Simulation summary

Calculations on GaScN$_2$ (space group No. 166) with PBEsol yield a lowest Γ-point phonon frequency excluding acoustic modes (imaginary reported as negative) of 136.6 cm-1 and an average electronic part of the relative permittivity of 8.978.
Calculations on InGa2Al2Sb5 (space group Imm2) (at 4 GPa) with PBEsol yield a lattice parameter a of 4.299 Å, a cell length b of 4.304 Å, a c-axis lattice parameter of 30.34 Å, a theoretical density of 5.425 g/cc, a mean nearest-neighbour distance of 2.617 Å and a minimum first-shell distance around Al of 2.608 Å.